HSEsol predicts that the (10-10) surface of Au5Cu (P-62m) (12.7 Å film) (remark: doubtful) has a vacuum work function of 4.96 eV.

HSE06 predicts that a (110) thin film of HfFeRhAl (approximately 9 Å thick, with Tl on the outermost Al sites) (remark: doubtful) has a vacuum work function of 4.11 eV.

r2SCAN gives rhombohedral YNi4ZnSn2(11-20) (R-3m, no. 166) (10.5 Å thick) a vacuum work function of 4.38 eV.

HSE06 predicts that hexagonal YScPd(10-10) (P-62m, no. 189) (12.2 Å thick) has a vacuum work function of 2.77 eV.

HSE06 predicts that the (001) surface of LaPtGe2 (Cmcm) (8.8 Å film) has a vacuum work function of 3.91 eV.

optB88-vdW gives a (100) thin film of SrScP (ca. 10 Å thick, in the ordered crystal's own setting, outermost Sc sites occupied by Y) a vacuum work function of 3.02 eV.

HISS gives cubic V3Mo(1 1 0) (Fm-3m, no. 225) (6.4 Å thick) a vacuum work function of 4.95 eV.

r2SCAN predicts that the (010) surface of Pd8Zn3P2 (Cmmm) (12.7 Å film) has a vacuum work function of 5.14 eV.